According to DFT (r2SCAN), Lu2BN2 (Cmcm) has a density of 10.88 g/cm³, an energy above competing phases of 24 meV/atom, a cohesive energy of 6.58 eV/atom and a states at Fermi level of 0.12 per eV per atom.